Calculated properties

Crystal & Space group & Method & Electron effective mass m* [mₑ] \\
\hline
C14H16N10O8S2 & P-1 & r2SCAN+rVV10 & 4.50 \\
Ca1 Cd2 F9 Rb3 & #164 & DFT (r2SCAN) & 0.54 \\
Br1 H6 K1 N2 & #15 & r2SCAN+rVV10 & 0.44 \\
C2H8N6NiS2 & P21/c & r2SCAN+rVV10 & 4.50 \\
Cl4 K1 Rb1 Sn1 & #107 & r2SCAN+rVV10 & 0.37 \\
selenium dioxide & #9 & r2SCAN+rVV10 & 1.80 \\
Br1 I2 Np1 & #12 & r2SCAN+rVV10 & 9.40 \\
SrTaO2N & Cc & DFT (r2SCAN) & 0.58 \\
Br6 In2 Ti1 Tl1 & #2 & r2SCAN+U+rVV10 & 3.60 \\
RbCu2SnCl8 & P-1 & r2SCAN+rVV10 & 13.00 \\
F6 Tl2 U1 & #71 & r2SCAN+U & 37.00 \\
Br2 Cl4 Tc1 Tl2 & #139 & r2SCAN+rVV10 & 2.70 \\
Ca2(CN2)Cl2 & C2/m & DFT (r2SCAN) & 1.50 \\
Cl6 Rb2 Rh1 Tl1 & #225 & r2SCAN+rVV10 & 0.51 \\
Hg1 Ra2 Sn1 & #225 & DFT (r2SCAN) & 0.13 \\
Cu2MgSnSe4 & P-42m & HSE06 + spin-orbit coupling & 0.21 \\
C$_9$H$_{16}$N$_2$O$_6$ & #9 & r2SCAN+rVV10 & 5.10 \\
Ac2NiMnO6 & C2/m & r2SCAN+U & 0.80 \\
C$_8$H$_{10}$Br$_3$Cu$_2$NO$_2$ & #2 & r2SCAN+rVV10 & 12.00 \\
guanidinium tribromocadmate & #15 & r2SCAN+rVV10 & 0.48 \\
Cm$_4$TiO$_4$Se$_4$ & #12 & DFT (r2SCAN) & 0.73 \\
BeGeBr4 & Cmcm & r2SCAN+rVV10 & 0.53 \\
At1 Hg1 Tl1 & #129 & r2SCAN+rVV10 & 0.17 \\
As2 Co1 O7 Zn1 & #14 & r2SCAN+U & 0.37 \\
C$_{13}$H$_{14}$BrNO$_4$ & #5 & r2SCAN+rVV10 & 49.00 \\
Cs2 I6 O18 Pt1 & #148 & DFT (r2SCAN) & 14.00 \\
Cs3 Er3 S8 U1 & #166 & r2SCAN+rVV10 & 4.70 \\
Bi1 O6 Rb3 Sb2 & #164 & DFT (r2SCAN) & 0.45 \\
Ba3 Mo4 O16 Sr1 & #1 & DFT (r2SCAN) & 3.50 \\
C10H14N2O5 & P1 & r2SCAN+rVV10 & 17.00 \\
C7H5AlCl2O2 & P-1 & r2SCAN+rVV10 & 6.80 \\
Rb2BaHg2S4 & C2/m & r2SCAN+rVV10 & 0.30 \\